Simulation summary

Calculations on an O atom (bonded to 2 In and 1 Ga; 2.80 Å from the defect) at an O vacancy holding two H (charge 0; as two H on metals; the missing O was bonded to 2 In and 1 Ga; nearest metals Ga at 1.9 Å, In at 2.0 Å, In at 2.1 Å, In at 3.4 Å and In at 3.8 Å) in amorphous InGaO_x (In/Ga = 2/1) with r2SCAN meta-GGA (remark: such values missed their lab check; a learned potential made the glass; the structure isn't a minimum in HSE06; includes a lasting rearrangement of the glass) yield a quadrupole coupling C_Q of ¹⁷O of 5.04 MHz and a field-gradient asymmetry η of 0.80.
With LAK on r²SCAN geometries, we obtain for an O atom (bonded to 3 Ga; 3.57 Å from the defect) at an O vacancy (charge 0; the missing O was bonded to 2 In and 2 Ga; nearest metals In at 1.9 Å, Ga at 1.9 Å, Ga at 2.4 Å, In at 2.4 Å and In at 3.6 Å) in amorphous InGaZnO_x (In/Ga/Zn molar ratio 2/3/1) (remark: such values missed their lab check; a learned potential made the glass) a quadrupole coupling C_Q of ¹⁷O of 4.07 MHz.
Calculations on an O atom (bonded to 1 Ga and 3 Zn at 1.88 to 2.16 Å) in amorphous GaZnO_x (Ga/Zn = 1/1) (sample 7, generated by quenching, no defect introduced) with r²SCAN with semicore states (remark: such values missed their lab check; a learned potential made the glass) yield a quadrupole coupling C_Q of ¹⁷O of -1.87 MHz.
With HSE06 on r²SCAN geometries, we obtain for an O atom (bonded to 3 In; 3.19 Å from the defect) at an O vacancy with one H 3.2 Å away (charge -1; as H on metal; the missing O was bonded to 1 In and 2 Ga; the metals nearest to the vacant site are In at 1.7 Å, Ga at 1.7 Å, Ga at 2.2 Å, Ga at 2.6 Å and Ga at 3.5 Å) in amorphous InGaO_x (In/Ga = 1/1) (remark: such values missed their lab check; a learned potential made the glass; metals trap two of the electrons, and in HSE06 such forms are almost never as stable as charge +1; includes a lasting rearrangement of the glass) a quadrupole coupling C_Q of ¹⁷O of 5.97 MHz.
Calculations on an O atom (of a hydroxyl; neighbours Zn at 2.02 Å (which has 4 O), In at 2.18 Å (6 O), In at 2.37 Å (6 O); H at 0.992 Å; 0.99 Å from the defect) at interstitial H (charge +1; as a hydroxyl; nearest metals Zn at 2.4 Å, In at 2.6 Å, In at 2.7 Å, In at 3.0 Å and In at 3.1 Å) in amorphous InZnO_x (In/Zn = 5/1) with LAK on r²SCAN geometries (remark: such values missed their lab check; a learned potential made the glass) yield a quadrupole coupling C_Q of ¹⁷O of -4.86 MHz and a field-gradient asymmetry η of 0.46.
Calculations on an O atom (bonded to 2 In and 2 Zn at 2.01 to 2.34 Å) in amorphous InZnO_x (In/Zn = 1/2) (sample 5, generated by quenching, no defect introduced) with r²SCAN with semicore states (remark: such values missed their lab check; a learned potential made the glass) yield a quadrupole coupling C_Q of ¹⁷O of -3.75 MHz.
With LAK on r²SCAN geometries, we obtain for an O atom (bonded to 2 Ga and 1 Zn; 2.92 Å from the defect) at an O vacancy holding one H (charge +1; as H on metal; the missing O was bonded to 3 Ga; nearest metals Ga at 1.6 Å, Ga at 2.2 Å, Ga at 2.7 Å, Zn at 3.2 Å and Ga at 3.5 Å) in amorphous Ga-Zn oxide (Ga:Zn = 2:1) (remark: such values missed their lab check; a learned potential made the glass) a quadrupole coupling C_Q of ¹⁷O of 4.68 MHz.
Calculations on an O atom (bonded to 1 In and 2 Ga; 3.15 Å from the defect) at interstitial H (charge +1; as a hydroxyl; nearest metals Ga at 2.4 Å, Ga at 2.5 Å, In at 2.5 Å, Ga at 2.6 Å and In at 2.8 Å) in amorphous InGaO_x (In/Ga = 1/2) with LAK on r²SCAN geometries (remark: such values missed their lab check; a learned potential made the glass) yield a quadrupole coupling C_Q of ¹⁷O of 5.30 MHz.
Calculations on an O atom (bonded to 3 In and 1 Ga; to 2 In and 1 Ga without the defect; 2.64 Å from the defect) at interstitial H (charge -1; as H on metal; nearest metals In at 1.9 Å, In at 2.0 Å, Zn at 2.7 Å, Ga at 2.9 Å and In at 3.4 Å) in amorphous InGaZnO_x (In/Ga/Zn molar ratio 3/1/1) with r2SCAN meta-GGA (remark: such values missed their lab check; a learned potential made the glass; usually not the lowest form at this charge) yield a quadrupole coupling C_Q of ¹⁷O of -3.30 MHz and a field-gradient asymmetry η of 0.44.
With HSE06 on r²SCAN geometries, we obtain for an O atom (bonded to 4 Zn; 2.94 Å from the defect) at interstitial H (charge -1; as H on metal; nearest metals Zn at 1.7 Å, Zn at 1.7 Å, Ga at 2.9 Å, Zn at 3.1 Å and Ga at 3.4 Å) in amorphous InGaZnO_x (In/Ga/Zn molar ratio 1/3/6) (remark: such values missed their lab check; a learned potential made the glass; usually not the lowest form at this charge) a quadrupole coupling C_Q of ¹⁷O of -2.15 MHz.
With LAK on r²SCAN geometries, we obtain for an O atom (bonded to 4 Zn; 3.09 Å from the defect) at an O vacancy holding one H (charge -1; as H on metal; the missing O was bonded to 2 In and 2 Zn; nearest metals Zn at 1.8 Å, Zn at 2.0 Å, In at 2.3 Å, In at 2.7 Å and Zn at 3.4 Å) in amorphous InZnO_x (In/Zn = 1/5) (remark: such values missed their lab check; a learned potential made the glass; it may ionize in a larger cell; metals trap two of the electrons, and in HSE06 such forms are almost never as stable as charge +1) a quadrupole coupling C_Q of ¹⁷O of -1.46 MHz.
With r2SCAN meta-GGA, we obtain for an O atom (bonded to 3 Ga; 3.23 Å from the defect) at an O vacancy with one H 2.2 Å away (charge -1; as H on metal; the missing O was bonded to 2 Ga and 1 Zn; the metals nearest to the vacant site are Ga at 1.6 Å, Ga at 1.7 Å, Zn at 2.4 Å, Ga at 3.0 Å and Ga at 3.1 Å) in amorphous GaZnO_x (Ga/Zn = 5/1) (remark: such values missed their lab check; a learned potential made the glass; metals trap two of the electrons) a quadrupole coupling C_Q of ¹⁷O of 5.41 MHz and a field-gradient asymmetry η of 0.38.
Calculations on an O atom (bonded to 2 In and 1 Ga; 2.53 Å from the defect) at an O vacancy holding two H (charge 0; as two H on metals; the missing O was bonded to 2 Ga and 1 Zn; nearest metals Ga at 1.6 Å, Ga at 2.1 Å, Zn at 2.1 Å, Ga at 3.2 Å and In at 3.5 Å) in amorphous InGaZnO_x (In/Ga/Zn molar ratio 10/1/1) with HSE06 on r²SCAN geometries (remark: such values missed their lab check; a learned potential made the glass; includes a lasting rearrangement of the glass) yield a quadrupole coupling C_Q of ¹⁷O of 5.57 MHz.
Calculations on an O atom (bonded to 4 In; 2.95 Å from the defect) at an O vacancy (charge 0; the missing O was bonded to 3 In and 1 Zn; nearest metals In at 1.2 Å, In at 2.2 Å, In at 2.4 Å, Zn at 2.6 Å and In at 3.6 Å) in amorphous InZnO_x (In/Zn = 2/1) with HSE06 on r²SCAN geometries (remark: such values missed their lab check; a learned potential made the glass; it may ionize in a larger cell) yield a quadrupole coupling C_Q of ¹⁷O of 1.35 MHz.
With HSE06 on r²SCAN geometries, we obtain for an O atom (bonded to 2 In and 1 Ga; 3.91 Å from the defect) at an O vacancy (charge 0; the missing O was bonded to 3 In and 1 Ga; nearest metals Ga at 1.6 Å, In at 1.8 Å, In at 2.6 Å, In at 2.7 Å and Ga at 3.2 Å) in amorphous InGaZnO_x (In/Ga/Zn molar ratio 1/4/1) (remark: such values missed their lab check; a learned potential made the glass) a quadrupole coupling C_Q of ¹⁷O of 3.88 MHz.
Calculations on an O atom (bonded to 1 In and 3 Ga; to 1 In and 2 Ga without the defect; 3.80 Å from the defect) at an O vacancy (charge 0; the missing O was bonded to 4 Ga; nearest metals Ga at 1.5 Å, Ga at 2.0 Å, Ga at 2.3 Å, Ga at 2.4 Å and Ga at 3.3 Å) in amorphous InGaO_x (In/Ga = 1/5) with r2SCAN meta-GGA (remark: such values missed their lab check; a learned potential made the glass) yield a quadrupole coupling C_Q of ¹⁷O of 1.83 MHz and a field-gradient asymmetry η of 0.70.